RPBE on rescaled r2SCAN geometries gives a suspended (001)-oriented film, 2.95 nm in thickness, of NbAs in I41md, #109 (20 atomic planes, different top and bottom terminations (top: Nb), 300 K, current flow in the better-conducting in-plane ⟨100⟩ direction) (remark: not checked against measurements) a conductance per unit width in the ballistic limit (Fermi energy shifted by -0.2 eV) of 11.9 G₀/nm, a conductance per unit width in the ballistic limit (Fermi energy shifted by -0.1 eV) of 9.48 G₀/nm, a conductance per unit width in the ballistic limit (Fermi energy shifted by +0.1 eV) of 6.13 G₀/nm and a conductance per unit width in the ballistic limit (Fermi energy shifted by +0.2 eV) of 6.30 G₀/nm. PBEsol on rescaled r2SCAN geometries predicts that a suspended (110)-oriented film, 1.83 nm in thickness, of TiAl in P4/mmm, #123 (Miller indices of the four-atom cell, 13-layer slab, Al-terminated on both sides, 300 K, transport along [1-10]) (remark: not checked against measurements; functionals differ widely on its moments) has a conductance per unit width in the ballistic limit (Fermi energy shifted by -0.2 eV) of 17.6 G₀/nm, a conductance per unit width in the ballistic limit (Fermi energy shifted by -0.1 eV) of 17.1 G₀/nm, a conductance per unit width in the ballistic limit (Fermi energy shifted by +0.1 eV) of 16.8 G₀/nm and a conductance per unit width in the ballistic limit (Fermi energy shifted by +0.2 eV) of 17.6 G₀/nm.